| Compound | Space group | Case | Method | Remark | Axial hyperfine parameter b of ⁹¹Zr (defined by A∥ = a + 2b) [MHz] |
|---|---|---|---|---|---|
| monoclinic ZrO2 | P21/c | Ca on Zr's site next to Cl on O's site, charge 0, spin 1/2, on the O site with 3 Zr at a mean 2.09 Å, about C1 symmetry, nucleus: Zr with 6 O at 2.06 to 2.19 Å and 1 Cl at 2.48 Å, 4.42 Å from the atom with the most spin | r²SCAN on HSE06 geometries | this charge is never the stable one; the isotropic part lacks core polarization; in a test radical the isotropic part was over 25% off the all-electron value | -0.74 |
| ordered Hf0.5Zr0.5O2 | Pc, monoclinic | vacancy–Mg complex (V_{O}–Mg_{Hf}), polar orthorhombic phase, Hf and Zr in alternate (001) planes, charge -1, spin 1/2, on the O site with 2 Hf and 1 Zr at a mean 2.11 Å, about C1 symmetry, nucleus: Zr with 7 O at 2.04 to 2.28 Å, 3.54 Å from the atom with the most spin | DD-PBE0 on HSE06 geometries | the isotropic part lacks core polarization | -0.62 |